* a free-standing (-101) film of 8 cation layers cut from monoclinic (P21/c) ZrO2, with 3 HF taken up on each face per 35 Å² cell: r2SCAN+rVV10 (remark: not checked against measurements) CN_eff (cation layer 1 from the surface, two-face average) 6.4, CN_eff (cation layer 2 from the surface, two-face average) 6.5, CN_eff (cation layer 3 from the surface, two-face average) 6.6, CN_eff (cation layer 4 from the surface, two-face average) 6.7
* clean Mo(110) surface, reaction [C6H5N]H* + MoOF4 → [C6H5N]MoOF3* + HF at a full inhibitor layer of aniline (bound by aniline → C6H6N* + ½ H2; 2.6 per nm²), slab cell with a surface area of 1.54 nm²: optB88-vdW//r2SCAN+rVV10 (remark: not checked against measurements) transition-state level, with the zero of energy at the separated reactants 0.29 eV, energy of the adsorbed products relative to the separated reactants -0.96 eV, reaction energy between isolated reactants and isolated products -0.28 eV
* amorphous InGaZnO4 (cooled at 3 K/ps), Zn atom (bonded to 4 O; 3.81 Å from the defect) at an O vacancy holding one H (charge +1; as H on metal; the missing O was bonded to 1 In and 2 Ga; nearest metals Ga at 1.5 Å, Ga at 2.0 Å, In at 2.5 Å, In at 3.2 Å and Ga at 3.6 Å): r2SCAN meta-GGA (remark: not checked against measurements; a learned potential made the glass; includes a lasting rearrangement of the glass; without the cell's charged background, about 0.2 eV higher per unit of positive charge; with the core hole its sign may differ) Zn 1s BE shift (initial state only) vs. mean Zn BE of the defect-free film 0.08 eV, initial-state contribution to the Zn 1s binding energy shift, referenced to the same atom with no defect present -0.27 eV
* amorphous carbon-doped silicon oxide (SiCOH) with a methyl/Si molar ratio of one third (represented by Si30C10O55H30), one CO2 molecule, solute at rest in its lowest-energy site in one amorphous cell, centred 2.47 Å from the nearest atom of the solute-free host, minimum solute–host separation r(C–H) = 2.62 Å: r2SCAN+rVV10 (remark: the glass is a bond-switching model) molecular Bader charge -0.02 e, maximum bond length in the molecule 1.170 Å, maximum atomic displacement of the glass 0.17 Å, glass strain energy 0.02 eV
* amorphous Ga-Zn oxide (Ga:Zn = 1:5), O atom (bonded to 4 Zn; 3.05 Å from the defect) at an O vacancy (charge +2; the missing O was bonded to 4 Zn; nearest metals Zn at 2.1 Å, Zn at 2.3 Å, Zn at 2.3 Å, Zn at 2.4 Å and Zn at 2.9 Å): r2SCAN meta-GGA (remark: such values missed their lab check; a learned potential made the glass) ¹⁷O C_Q 1.73 MHz, electric-field-gradient (EFG) asymmetry η 0.77
* otherwise bare GaN(10-10), reaction Al(CH3)2* → AlCH3* + CH3* (decomposition of an adsorbed fragment; the group's CH3 moves to a surface Ga atom that is three or more bonds from its site, and its Al atom bonds to a surface N atom that is two bonds from its site) at two bonded surface atoms (Ga-H and N-Al(CH3)2), lateral cell area of 1.32 nm²: ωB97M-V//r2SCAN+rVV10 (remark: not checked against measurements) reaction energy -0.59 eV
* I in place of one Si atom in the top plane of the Si-terminated C49-TiSi2(021) surface, axes a < c < b, I relaxes off the site: rev-vdW-DF2 (remark: this method missed its lab check on pure metals; the real surface would probably be partly covered by its own adatoms) I_Si defect formation energy with chemical potentials fixed by gas-phase HI minus ½ H2 for I and the elemental solid for Si -1.75 eV, ΔE_seg (this site minus the equivalent site at 5.4 Å depth) -4.98 eV
* Ti at the (10-13)[1-210] symmetric tilt grain boundary in hcp Ru, taking the place of ruthenium atoms, 1.5 solute atoms per square nanometre: r2SCAN + Landauer transport (remark: this method missed its lab check on pure metals' clean boundaries; may not be converged) impurity-induced excess boundary resistance (resistance × area) 0.073 fΩ m², resistance-area product 0.392 fΩ m², mean electron reflection probability 40.9 %, Landauer conductance divided by cross-sectional area 1.043 ×10¹⁵ S/m²